Computed values

* Cs2Na4CuAgO4 (space group Cmmm): PBEsol (remark: doubtful: it relaxed to a cell whose proportions differ from the given one's by over 8%) mean electron effective mass 0.53 electron masses
* Pt2AgSe4 (space group I41/amd), Ir substituting for Pt, 1 in 8: MS-PBEl density of states within about 0.4 eV of the Fermi level 0.402 states/eV per atom
* ZnSb2Te (space group R3m): r²SCAN+D3(BJ) theoretical gap between filled and empty levels 0.098 eV
* MgLaPdAg (space group R3m): r²SCAN+rVV10 density of states within about 0.2 eV of the Fermi level 0.527 states/eV per atom, mean Fermi velocity 5.426 10⁵ m/s
* ordered CuS0.5Te0.5 (space group I-42d), (110) surface plane, t_film = 3.9 Å: r²SCAN density of states within about 0.2 eV of the Fermi level 0.984 states/eV per atom
* YScN2 (space group P-3m1), neutral V_Y defect (site 1 of 2), 48-atom supercell: HLE17 (remark: doubtful: the moment doesn't fit the electron count, so bands are partly filled on this k-mesh) net spin moment of the cell 2.769 μB, largest spin moment on one atom 0.330 μB
* Zn5Pb3Si4 (space group P-43m): r²SCAN density 6.723 g/cm³, mean distance to the nearest neighbour 2.690 Å, lattice constant a 6.399 Å, mean distance from Zn to its 4 nearest neighbours 2.726 Å, mean distance from Pb to its 4 nearest neighbours 2.867 Å
* ordered Sc0.5In0.5N (space group Pmc2_1), (010) surface plane, t_film = 18.3 Å: LDA (remark: doubtful: it includes the strain energy of another functional's geometry) surface energy 1.5 J/m²
* Cu6Zn5Ge (space group P2/m): r²SCAN lattice constant a 4.412 Å, lattice constant b 5.418 Å, lattice constant c 6.545 Å
* Mo3Rh5 (space group Amm2), neutral V_Rh defect (site 2 of 3), 32-atom supercell: HISS density of states within about 0.4 eV of the Fermi level 0.551 states/eV per atom
* BaFeSi3 (space group I4mm), neutral V_Si defect (5-fold site), 25-atom supercell: vdW-DF2 density of states within about 0.4 eV of the Fermi level 0.745 states/eV per atom, spin polarisation near the Fermi level -37.03 %, net spin moment of the cell 5.931 μB, largest spin moment on one atom 2.020 μB
* Sc3Sn3Si2 (space group P-62m): PBEsol (remark: doubtful: the cell and its end members may not have kept one structure) energy of mixing from Sc3Si5 and Sc3Sn5 in the P-62m structure 26.51 meV/atom
* Sc4IrRh3Pt4Zn4 (space group P-43m): PET-OMat-S (machine-learned potential) shear modulus (Hill average) 43.86 GPa, Young's modulus (Hill average) 120.2 GPa, highest zone-centre vibration of the computed cell 290.4 cm⁻¹, energy of mixing from ScRhPtZn and ScIrPtZn in the F-43m structure -0.033 meV/atom, Poisson's ratio (Hill average) 0.371
* C14 TaCo2, Mn_Ta defect, 1 of 12 replaced: r²SCAN lattice constant a 4.766 Å, lattice constant c 7.780 Å, mean distance from the doped site to its 16 nearest neighbours 2.799 Å, change in volume per atom -0.565 %
* Ca2ScMoO6 (space group C2/m), V substituting for Mo, 1 in 4: r²SCAN substitution energy -1.9 eV
* calcium diantimonide (CaSb2) (space group Fddd), Bi_Sb defect (next to 4 Ca and 8 Sb), 1 of 16 replaced: MACE-MPA-0 (machine-learned potential) substitution energy 0.1 eV
* ordered Cd0.125Hg0.5Zn0.375S (space group P3m1), neutral V_Hg defect (site 3 of 4), 48-atom supercell: r²SCAN (remark: doubtful: the moment doesn't fit the electron count, so bands are partly filled on this k-mesh) net spin moment of the cell 1.249 μB, largest spin moment on one atom 0.190 μB
* RbInW2O8 (space group P-3m1), vanadium substitutional on W, 1 of 6 replaced: r²SCAN lattice constant a 5.853 Å, lattice constant c 7.601 Å, mean distance from the doped site to its 4 nearest neighbours 1.704 Å, change in volume per atom -0.467 %
* CdSn7O8 (space group Pmm2): rVV10 density of states within about 0.4 eV of the Fermi level 0.107 states/eV per atom, shear modulus (Hill average) 13.85 GPa, Young's modulus (Hill average) 36.34 GPa, Poisson's ratio (Hill average) 0.312
* YbPd3 (space group Pm-3m): PBEsol Poisson's ratio (Hill average) 0.341, longitudinal speed of sound in a polycrystal 4.074 km/s, transverse speed of sound in a polycrystal 2.004 km/s, elastic Debye temperature 263.2 K
* Zr3Ir2RhGa3 (space group P-62m), (10-10) surface plane, t_film = 12.4 Å: HSE06 theoretical band gap 0.0 eV
* Mg2Cd2Se3Te (space group Cm), neutral Se vacancy (next to 1 Cd and 3 Mg), 32-atom cell: HSE06 theoretical widest gap near the Fermi level 2.256 eV, theoretical gap between filled and empty levels 2.256 eV
* IrCu3 (space group R-3m): vdW-DF3-opt2 (remark: doubtful) mean Fermi velocity 4.769 10⁵ m/s
* Fe3Ni4Ga (space group I4/mmm): r²SCAN (remark: doubtful: it includes the strain energy of another functional's geometry) formation energy -0.1 eV per atom
* Zr2Ti2VC5 (space group R-3m): HSE06 density of states within about 0.4 eV of the Fermi level 0.183 states/eV per atom
* SrPd2GeP (space group I4mm), neutral V_Ge defect, 25-atom supercell: PBEsol density of states within about 0.4 eV of the Fermi level 0.438 states/eV per atom
* ordered CaZn2Ge0.5Si1.5 (space group P-4m2), neutral V_Ca defect, 30-atom supercell: HISS density of states within about 0.4 eV of the Fermi level 0.177 states/eV per atom
* GeSi4 (space group I41/a): LDA theoretical widest gap near the Fermi level 0.470 eV, theoretical gap between filled and empty levels 0.470 eV [experimental value: Si0.8Ge0.2 (alloy, amorphous): optical gap 1.62 eV (film, hydrogenated (a-Si1-xGex:H), glow discharge)]
* antiperovskite Sr3GeO (space group Pnma), Se_O defect, 1 of 8 replaced: r²SCAN+D3(BJ)-ATM theoretical widest gap near the Fermi level 0.910 eV, theoretical gap between filled and empty levels 0.910 eV
* SrCu4Ga4 (space group I4/m): PET-OMat-S (machine-learned potential) shear modulus (Hill average) 24.07 GPa, Young's modulus (Hill average) 64.63 GPa, elastic constant C11 97.81 GPa, elastic constant C12 71.87 GPa, elastic constant C13 34.70 GPa, elastic constant C33 136.9 GPa
* CuAgAl2STe3 (space group P1): HSE06 volume 27 Å³ per atom
* PtCo2Ni2Al5 (space group Cm): r²SCAN net magnetic moment 0.3 μB per atom